Computed values

[HSE06] face-centered cubic ytterbium(001) surface, 5.4 Å thick film (remark: doubtful): work function = 2.37 eV [experiment: Yb (Fm-3m): work function 2.59 eV (photoelectric)]
[revPBE] GeN2OSi(100) surface [P2_1, no. 4], 4.8 Å thick film: ionization potential = 6.74 eV
[HSE06@PBE] Cd2ZnS2Se [Imm2], (010) surface, 12.1 Å film: calculated band gap = 2.40 eV
[HSE06] SnWS2Se2 [P-6m2]: calculated band gap = 0.00 eV
[PBE] C2SiZr [P6_3mc, no. 186]: lowest optical phonon at the zone centre (negative if imaginary) = 47.55 cm⁻¹
[AM05] LuNi2B2C [I4/mmm], (100) surface, 3.4 Å film (remark: doubtful: it includes the strain energy of another functional's geometry): surface energy = 2.61 J/m²
[HSE06@PBE] tetragonal hafnium dioxide(100) surface, 8.9 Å thick film: calculated band gap = 4.82 eV [experiment: bulk HfO2 (phase not stated): band gap 5.8 eV (approximate)]
[EAM (force field)] AuAg6 [R-3], (11-20) surface, 3.8 Å film: surface energy = 1.17 J/m²
[vdW-DF2] Bi2GeTe4 [R3m, no. 160]: hole mass (harmonic mean over directions) = 0.244 m_e
[PBE] Fe2GeSi(001) surface [P2_1, no. 4], 9.2 Å thick film: net magnetic moment = 0.80 μB per atom
[PBE+D3(BJ)] Cs2BrCl [Fm-3m]: formation energy = -2.05 eV per atom
[PBEsol] Ba2NbO6Ru [P4/mmm, no. 123]: calculated band gap = 0.00 eV
[MACE-MPA-0 (machine-learned potential)] AuGaAl [P4mm]: bulk modulus = 69 GPa
[LDA] HfSi2Ti, slab cut parallel to the (100) plane, ≈7-Å-thick layer with the outermost Ti substituted by Ta, indices in the ordered crystal's lattice basis: work function = 4.21 eV
[LDA] SnC [R3m], B substituting for C (site 2 of 5), 20% B (remark: doubtful): net spin moment of the cell = 0.249 μB, largest spin moment on one atom = 0.085 μB
[MACE-MPA-0 (machine-learned potential)] Fe2MnNi3 [Pmmm, no. 47]: lowest optical phonon at the zone centre (negative if imaginary) = 102.7 cm⁻¹
[PBE+D3(BJ)] Bi2Sb2Se3Te3 [Cm], Pb substituting for Bi (next to 6 Se), 1 in 6: lattice constant a = 7.245 Å, lattice constant b = 4.212 Å, lattice constant c = 19.58 Å, mean distance from the doped site to its 6 nearest neighbours = 3.037 Å, change in volume per atom = -0.504 %
[PET-OMAD-S (machine-learned potential)] Ag3Cu2Mg3 [C222, no. 21]: formation energy = -0.10 eV per atom
[SevenNet-l3i5 (machine-learned potential)] Cu2H2Th [P6/mmm, no. 191], neutral copper monovacancy, 30-atom supercell, referenced to the pure elements: formation energy = 0.70 eV
[LDA] SnBiSbTe4 [R-3m], sheet, 2 layers: electron affinity = 4.58 eV
[PBE] Pd2Pt [P-3m1, no. 164], cobalt-for-palladium substitution (next to 12 Pd), sublattice concentration 1/16: net spin moment of the cell = 5.445 μB, largest spin moment on one atom = 2.239 μB
[SevenNet-l3i5 (machine-learned potential)] GaO3Sc(001) surface [C2/m, no. 12], 5.9 Å thick film: surface energy = 1.14 J/m²
[HSE06] O6Sr2TiZr [I4/m, no. 87], nitrogen-for-oxygen substitution (6-fold site), dopant: N, 16.7%: calculated widest gap near the Fermi level = 0.730 eV, net spin moment of the cell = 1 μB, largest spin moment on one atom = 0.619 μB
[PBE+D3(BJ)] Mo4S3Se5 [P3m1, no. 156], arsenic-for-sulfur substitution (site 3 of 3), sublattice concentration 1/9: lattice constant a = 3.238 Å, lattice constant c = 24.70 Å, mean distance from the doped site to its 3 nearest neighbours = 2.549 Å, change in volume per atom = -0.323 %
[vdW-DF-cx] zinc-blende CdS [F-43m], (110) surface, 4.2 Å film: electron affinity = 4.05 eV [experiment: CdS (P63mc): electron affinity 4.5 eV (approximate value)]
[PBE+D3(BJ)] HfPtS4 [P2/m, no. 10] (remark: without LO-TO splitting): highest zone-center phonon frequency = 347 cm⁻¹
[AM05] cubic Laves phase V2Zr (remark: doubtful): density of states within about 0.4 eV of the Fermi level = 1.748 states/eV per atom
[PBEsol] AlIn3N5Sc [R3m, no. 160]: lattice constant a = 3.419 Å, lattice constant c = 42.12 Å
[r²SCAN] AlGaP2 [Cm, no. 8], neutral phosphorus monovacancy (site 3 of 6), 36 atoms/cell: mean outward shift of the defect site's first shell of neighbours = -0.175 Å, largest shift of a host atom = 0.223 Å
[TPSS] GeHfN2O(010) surface [Cc, no. 9], 12.5 Å thick film: electron affinity = 2.55 eV
[r²SCAN] Ca3GeO [Imma, no. 74], bismuth-for-germanium substitution, sublattice concentration 1/6: substitution energy = -0.07 eV
[PBEsol] Co2Pd, slab cut parallel to the (110) plane, slab thickness ca. 7 Å, Miller indices {100} in the underlying cubic lattice, Cu substitution at the outermost Pd positions: net magnetic moment = 1.24 μB per atom